DFT results

According to r²SCAN, orthorhombic Ag₆Au₅Bi in Cmmm, #65 has a CIELAB lightness of 91, an a* of -2, a yellowness (b*) of 10 and a C* (CIELAB color) of 11.

At the r2SCAN+rVV10 shifted to the HSE06 gap level, RbAgCdSe2 in Cmme shows a static refractive index n(0) of 2.33, an ε_∞ of 5.43, a refractive index at 589 nm of 2.49, a zero-frequency electronic birefringence Δn(0) of 0.068, a birefringence at 589 nm of 0.113 and an E_onset (direct absorption, α = 1/μm) of 2.98 eV.